Calculated properties

Calculations on AuAg4 (I4/mmm) with DFT (LDA) yield a density of states within about 0.2 eV of the Fermi level of 0.244 states/eV per atom.
Calculations on In3TiSn2O6 (C2/c) with PBEsol+DMFT yield a largest lasting moment of a d shell in the paramagnet of 0.381 μB, a largest instantaneous moment of a d shell of 1.393 μB and a mass enhancement of the quasiparticles of 1.463.
Calculations on Ni2AuAl4 (R-3m) with DFT-HSE06 yield a density of states within about 0.2 eV of the Fermi level of 0.350 states/eV per atom.
In the lab, SiC (cubic, F-43m) at ambient pressure shows a smallest direct gap of 6.0 eV (300 K). Calculations on 33R-carborundum (R3m) (at 12 GPa) with DFT-HSE06 yield a calculated smallest direct gap of 4.183 eV.